formula & system & method & remark & result \\
\hline
OH-covered m-HfO$_{2}$(-111) (terminal hydroxyls: 2.3 nm⁻², bridging hydroxyls: 2.3 nm⁻²) & MoO2Cl2 adsorbed on a full inhibitor layer of (dimethylamino)trimethylsilane (bound by SiMe3(NMe2) + H* → SiC3H9* + C2H7N; 3.1 per nm²), less one molecule per cell,, 1.31 nm² cell & optB88-vdW//r²SCAN+rVV10 & not checked against measurements; the reference layer relaxed to a lower form & adsorption energy for molecular (undissociated) adsorption, negative if favorable -1.81 eV \\
4H-SiC(0001) surface with each outermost Si atom capped by a single H & reaction Si-H* + Hf(NEtMe)4 → Si-NEtMe* + HfH(NEtMe)3 (Hf(NEtMe)4 = tetrakis(ethylmethylamido)hafnium), 1.56 nm² cell & optB88-vdW//r²SCAN+rVV10 & not checked against measurements; on the hexagonally stacked one of this polytype's two terraces & reaction energy from the separated reactants to the separated products 0.85 eV \\